Task: estimate the PBE0-D3(BJ) result for gaseous TiF2Cl2.
Answer: Ti-F distance (centre to ligand) 1.734 Å, Ti-Cl distance (centre to ligand) 2.172 Å, intrinsic atomic orbital charge on the central Ti 1.50 e and Bader charge on the central Ti 2.28 e

Q: What does ωB97X-D3(BJ) give for the product complex for the gas-phase ligand-exchange reaction TiF₄ + AlH₃ → TiHF₃ + AlH₂F (singlet state)?
A: The Ti-F distance (bond that the reaction breaks) is 2.02 Å, the Ti-F Mayer bond order (bond that the reaction breaks) is 0.38, the Al-H distance (bond that the reaction breaks) is 3.78 Å, the Al-H Mayer bond order (bond that the reaction breaks) is 0.00, the Ti-H distance (bond that the reaction forms) is 1.65 Å and the Ti-H Mayer bond order (bond that the reaction forms) is 0.98.

Q: What does PBE0-D3(BJ) give for gaseous TiF(OMe)3?
A: The Ti-F distance (centre to ligand) is 1.785 Å, the Ti-O distance (centre to ligand) is 1.775 Å, the intrinsic atomic orbital charge on the central Ti is 1.56 e and the Bader charge on the central Ti is 2.35 e.

Task: estimate the ωB97X-D3(BJ) result for the TiF₄···CH₃CH(CH₃)OH reactant complex on the gas-phase protonolysis pathway to Ti(CH₃CH(CH₃)O)F₃ + HF (singlet state).
Answer: Ti-F distance (bond that the reaction breaks) 1.77 Å, Ti-F Mayer bond order (bond that the reaction breaks) 0.90, H-O distance (bond that the reaction breaks) 0.97 Å, H-O Mayer bond order (bond that the reaction breaks) 0.95, Ti-O distance (bond that the reaction forms) 2.22 Å and Ti-O Mayer bond order (bond that the reaction forms) 0.27

Task: estimate the ωB97X-D3(BJ) result for TiF₄ + SiF₂ → Ti(SiF₃)F₃ (insertion, gas phase).
Answer: Ti-F distance (broken bond, in the product) 3.47 Å, Ti-F Mayer bond order (broken bond, in the product) 0.03, Ti-Si distance (new bond in the product) 2.56 Å, Ti-Si Mayer bond order (new bond in the product) 0.94, Si-F distance (new bond in the product) 1.59 Å and Si-F Mayer bond order (new bond in the product) 1.16

Q: What does ωB97X-D3(BJ) give for gaseous TiF2⁻ (doublet, anion of: titanium difluoride)?
A: The Ti-F distance (center to ligand) is 1.857 Å and the F-Ti-F angle is 178 degrees.

Q: What does ωB97X-D3(BJ) give for the TiF₄ + Si₂Cl₆ → Ti(SiCl₃)F₃ + SiCl₃F silylation transition state in the gas phase (reaction path with 2S+1 = 1)?
A: The Ti-F distance (breaking bond) is 2.05 Å, the Ti-F Mayer bond order (breaking bond) is 0.33, the Si-Si distance (breaking bond) is 2.60 Å, the Si-Si Mayer bond order (breaking bond) is 0.56, the Ti-Si distance (forming bond) is 2.81 Å and the Ti-Si Mayer bond order (forming bond) is 0.28.

Task: estimate the ωB97X-D3(BJ) result for the TiF₄···CH₃OH precursor complex on the gas-phase protolysis pathway to Ti(CH₃O)F₃ + HF (singlet state).
Answer: Ti-F distance (bond that the reaction breaks) 1.77 Å, Ti-F Mayer bond order (bond that the reaction breaks) 0.91, H-O distance (bond that the reaction breaks) 0.97 Å, H-O Mayer bond order (bond that the reaction breaks) 0.95, Ti-O distance (bond that the reaction forms) 2.25 Å and Ti-O Mayer bond order (bond that the reaction forms) 0.29

Task: estimate the ωB97X-D3(BJ) result for an intermediate of the gas-phase ligand exchange TiF4 + Al(N(CH3)2)3 → Ti(N(CH3)2)F3 + Al(N(CH3)2)2F (singlet, with both the reactant and the product bonds).
Answer: Ti-F distance (bond that the reaction breaks) 2.17 Å, Ti-F Mayer bond order (bond that the reaction breaks) 0.32, Al-N distance (bond that the reaction breaks) 1.88 Å, Al-N Mayer bond order (bond that the reaction breaks) 0.74, Ti-N distance (bond that the reaction forms) 2.23 Å and Ti-N Mayer bond order (bond that the reaction forms) 0.49

Q: What does ωB97X-D3(BJ) give for the product complex for the gas-phase ligand-exchange reaction TiF₄ + SiH(CH₃)₃ → TiHF₃ + SiF(CH₃)₃ (singlet state)?
A: The Ti-F distance (bond that the reaction breaks) is 2.24 Å, the Ti-F Mayer bond order (bond that the reaction breaks) is 0.21, the Si-H distance (bond that the reaction breaks) is 4.09 Å, the Si-H Mayer bond order (bond that the reaction breaks) is 0.00, the Ti-H distance (bond that the reaction forms) is 1.67 Å and the Ti-H Mayer bond order (bond that the reaction forms) is 0.97.

Task: estimate the ωB97X-D3(BJ) result for gaseous TiF2(OH)2 (name: difluorodihydroxotitanium).
Answer: Ti-F distance (center to ligand) 1.765 Å, Ti-O distance (center to ligand) 1.776 Å, F-Ti-F angle 109 degrees, smallest F-Ti-O angle 109 degrees, largest F-Ti-O angle 110 degrees and O-Ti-O angle 110 degrees

Task: estimate the ωB97X-D3(BJ) result for the TiF₄···(CH₃)₂NNH₂ reactant complex on the gas-phase protonolysis pathway to Ti(CH₃N(CH₃)NH)F₃ + HF (singlet state).
Answer: Ti-F distance (bond that the reaction breaks) 1.78 Å, Ti-F Mayer bond order (bond that the reaction breaks) 0.86, H-N distance (bond that the reaction breaks) 1.02 Å, H-N Mayer bond order (bond that the reaction breaks) 0.98, Ti-N distance (bond that the reaction forms) 2.32 Å and Ti-N Mayer bond order (bond that the reaction forms) 0.37

Task: estimate the ωB97X-D3(BJ) result for gaseous TiFCl3⁺ (doublet, cation of: trichlorofluorotitanium).
Answer: Ti-F distance 1.700 Å, shortest Ti-Cl distance (center to ligand) 2.100 Å, longest Ti-Cl distance (center to ligand) 2.239 Å, smallest Cl-Ti-Cl angle 73 degrees, largest Cl-Ti-Cl angle 115 degrees and smallest Cl-Ti-F angle 115 degrees

Q: What does ωB97X-D3(BJ) give for the reactant-side complex along the gas-phase abstraction path from TiF₄ + SiH₃ to TiF₃ + SiH₃F (doublet spin state)?
A: The Ti-F distance (bond that the reaction breaks) is 1.76 Å, the Ti-F Mayer bond order (bond that the reaction breaks) is 0.96, the Si-F distance (bond that the reaction forms) is 3.17 Å and the Si-F Mayer bond order (bond that the reaction forms) is 0.00.

Q: What does ωB97X-D3(BJ) give for TiF₄ + SiCl₂ → Ti(SiCl₂F)F₃ (insertion, gas phase)?
A: The Ti-F distance (reacting bond in the first reactant) is 1.74 Å, the Ti-F Mayer bond order (reacting bond in the first reactant) is 0.98 and the Hirshfeld charge on the Ti in the first reactant is 0.84 e.

Q: What does ωB97X-D3(BJ) give for gaseous TiF3Cl (name: chlorotrifluorotitanium)?
A: The Ti-F distance (center to ligand) is 1.739 Å, the Ti-Cl distance is 2.175 Å, the Cl-Ti-F angle is 110 degrees and the F-Ti-F angle is 109 degrees.

Task: estimate the ωB97X-D3(BJ) result for the transition state for the gas-phase protolysis reaction TiF₄ + H₂O₂ → Ti(OOH)F₃ + HF (reaction path with 2S+1 = 1).
Answer: Ti-F distance (breaking bond) 2.09 Å, Ti-F Mayer bond order (breaking bond) 0.46, H-O distance (breaking bond) 1.25 Å, H-O Mayer bond order (breaking bond) 0.42, Ti-O distance (forming bond) 2.06 Å and Ti-O Mayer bond order (forming bond) 0.83

Q: What does ωB97X-D3(BJ) give for the product complex for the gas-phase ligand-exchange reaction TiF₄ + Si₂H₆ → TiHF₃ + SiH₃SiH₂F (singlet state)?
A: The Ti-F distance (bond that the reaction breaks) is 2.30 Å, the Ti-F Mayer bond order (bond that the reaction breaks) is 0.18, the Si-H distance (bond that the reaction breaks) is 3.97 Å, the Si-H Mayer bond order (bond that the reaction breaks) is 0.00, the Ti-H distance (bond that the reaction forms) is 1.67 Å and the Ti-H Mayer bond order (bond that the reaction forms) is 0.97.